Simulation summary

tetragonal Ge1 Si2 (I4̄m2) | MACE-MPA-0 (machine-learned potential) | lowest optical phonon frequency at Γ (imaginary shown as negative) 105.4 1/cm
PtFe5 (Cmmm) | EAM (force field) | lowest optical phonon frequency at Γ (imaginary shown as negative) 107.4 1/cm
Nb3CN2 (C2/m) | DFT (PBE) | lowest optical phonon frequency at Γ (imaginary shown as negative) 100.9 1/cm
trigonal Cd1 Hg1 S1 Te1 (P3m1), under biaxial strain of +1.6% in the (0001) plane | r2SCAN meta-GGA | lowest optical phonon frequency at Γ (imaginary shown as negative) 19.50 1/cm
tetragonal Eu1 Se2 Sr1 (P4/mmm) | DFT (PBE) | lowest optical phonon frequency at Γ (imaginary shown as negative) 63.12 1/cm
TaSbS5 (I4mm) | DFT (PBE) | lowest optical phonon frequency at Γ (imaginary shown as negative) 19.77 1/cm
tetragonal Al1 As1 Co2 Y2 (P4mm) | PET-OMat-S (machine-learned potential) | lowest optical phonon frequency at Γ (imaginary shown as negative) 115.7 1/cm
cubic Ge7 Si1 (P4̄3m) | DFT-LDA | lowest optical phonon frequency at Γ (imaginary shown as negative) 77.88 1/cm
2H delafossite copper indium oxide, under biaxial strain of -0.8% in the (112̄0) plane | DFT (PBE) | lowest optical phonon frequency at Γ (imaginary shown as negative) 32.46 1/cm
Cd5Mg5S2Se8 (Cm) | PET-MAD-S 1.6 (machine-learned potential) | lowest optical phonon frequency at Γ (imaginary shown as negative) 28.05 1/cm
hcp palladium, +4.5% shear deformation between [11̄00] and [0001] | MEAM (force field) | lowest optical phonon frequency at Γ (imaginary shown as negative) 83.54 1/cm
rhombohedral antimony, ε_[0001] = +1.5%, uniaxial | r2SCAN meta-GGA | lowest optical phonon frequency at Γ (imaginary shown as negative) 117.5 1/cm
trigonal C4 Ge4 Pb1 Si7 (P3m1) | SevenNet-l3i5 (machine-learned potential) | lowest optical phonon frequency at Γ (imaginary shown as negative) 21.52 1/cm
hexagonal Mo1 N2 Ti1 (P6̄m2) | PET-MAD-S 1.6 (machine-learned potential) | lowest optical phonon frequency at Γ (imaginary shown as negative) 192.5 1/cm
rhombohedral Bi1 Sb1 Se2 Te1 (R3m) | SevenNet-l3i5+D3(BJ) (machine-learned potential) | lowest optical phonon frequency at Γ (imaginary shown as negative) 44.18 1/cm
HfWNbN3 (Imm2) | PET-MAD-S 1.6 (machine-learned potential) | lowest optical phonon frequency at Γ (imaginary shown as negative) -94.98 1/cm
trigonal Al1 B1 N3 Sc1 (P3m1) | r²SCAN+rVV10 | lowest optical phonon frequency at Γ (imaginary shown as negative) -71.71 1/cm
MnCoP (P-62m) | SevenNet-l3i5 (machine-learned potential) | lowest optical phonon frequency at Γ (imaginary shown as negative) 117.2 1/cm
HfTaO4 (P4/mmm) | SevenNet-0 (machine-learned potential) | lowest optical phonon frequency at Γ (imaginary shown as negative) -175.8 1/cm
Ga3AlSb2As2 (Cm) | PET-MAD-S 1.6 (machine-learned potential) | lowest optical phonon frequency at Γ (imaginary shown as negative) 54.40 1/cm
MoS₂ (molybdenum disulfide), two-dimensional (2D) nanosheet, uniaxial strain of -1.5% parallel to the shortest primitive vector | GFN1-xTB (tight binding) | lowest optical phonon frequency at Γ (imaginary shown as negative) 241.6 1/cm
beta-tin (I4₁/amd), under biaxial strain of +2% in the (001) plane | DFT (PBEsol) | lowest optical phonon frequency at Γ (imaginary shown as negative) 36.64 1/cm
Si6CSn5 (Cm) | PET-OMat-S (machine-learned potential) | lowest optical phonon frequency at Γ (imaginary shown as negative) 29.46 1/cm
tetragonal Ag1 Cu1 I2 (P4̄m2) | DFT (PBEsol) | lowest optical phonon frequency at Γ (imaginary shown as negative) 38.28 1/cm
monoclinic B1 In5 P6 (Cm) | GFN1-xTB (tight binding) | lowest optical phonon frequency at Γ (imaginary shown as negative) 48.64 1/cm
cubic Ag1 Ru2 Ta1 (Fm3̄m) | DFT (PBE) | lowest optical phonon frequency at Γ (imaginary shown as negative) 128.9 1/cm
monoclinic P3 Re1 Ta1 W1 (Cm) | PET-OMAD-S (machine-learned potential) | lowest optical phonon frequency at Γ (imaginary shown as negative) 105.5 1/cm
monoclinic In1 S3 Sb1 (C2/m) | PET-OMAD-S+D3(BJ) (machine-learned potential) | lowest optical phonon frequency at Γ (imaginary shown as negative) 48.20 1/cm
tetragonal Li2 Mg1 O4 Zr1 (I4̄m2), +1.6% [001] uniaxial strain, lateral dimensions fixed | PET-MAD-S 1.6 (machine-learned potential) | lowest optical phonon frequency at Γ (imaginary shown as negative) -108.9 1/cm
monoclinic Hf1 S1 Se1 (P2/m), under biaxial strain of -1.5% in the (100) plane | PBE+D3(BJ) | lowest optical phonon frequency at Γ (imaginary shown as negative) 60.71 1/cm
WS₂ (tungsten disulfide), two-dimensional (2D) nanosheet, εyy = +3.2%, other strain components zero, y in-plane and ⊥ shortest lattice vector | Stillinger-Weber (force field) | lowest optical phonon frequency at Γ (imaginary shown as negative) 274.7 1/cm
hexagonal Mo3 Na1 O9 (P6/mmm) | PET-OMAD-S (machine-learned potential) | lowest optical phonon frequency at Γ (imaginary shown as negative) -130.2 1/cm